Calculated properties

## In2GaPBi2 [No. 119], under +2.4% shear between [001] and [110]
SCAN results
D(E) averaged from about 0.2 eV below to about 0.2 eV above EF: 0.078 states/eV per atom

## PtSiCSn [Pmm2]
TPSS results
D(E) averaged from about 0.2 eV below to about 0.2 eV above EF: 0.309 states/eV per atom